Calculated properties

When a Zr–F defect pair (Zr(Hf)–F(i)) in baddeleyite-type hafnium dioxide (charge state -1) is calculated with DFT-r2SCAN (remark: such values missed their lab check), the O 1s BE shift vs. defect-free bulk in the initial-state approximation (single atom 3.0 Å from the defect centre, higher-valued of 2 environments at this distance) is -0.14 eV, the O 1s initial-state CLS (binding-energy scale, perfect-crystal reference) of one atom at a distance of 3.1 Å from the defect centre is -0.21 eV, the O 1s initial-state CLS (binding-energy scale, perfect-crystal reference) of one atom at a distance of 3.2 Å from the defect centre is -0.26 eV, the O 1s initial-state CLS (binding-energy scale, perfect-crystal reference) of one atom at a distance of 3.3 Å from the defect centre is -0.35 eV, the O 1s initial-state CLS (binding-energy scale, perfect-crystal reference) of one atom at a distance of 3.4 Å from the defect centre is -0.19 eV and the O 1s initial-state CLS (binding-energy scale, perfect-crystal reference) of one atom at a distance of 3.7 Å from the defect centre is -0.34 eV.